Computed values

PBEsol on r2SCAN geometries gives O on N's site (0.9 Å outside the electrode's outer plane; nearest its centre are O at 0.0 Å, Hf at 2.1 Å and Ta at 2.2 Å) in a stack of amorphous HfO2 capacitor with TaN(001) electrodes and 4.8 excess O atoms per nm² (remark: atoms' shifts narrowly missed their lab check; one small model of the interface; the stack has a lower, rebuilt form) a Hf 4f ΔBE due to the defect (initial state, single atom, r = 3.7 Å from the defect centre) of -0.04 eV.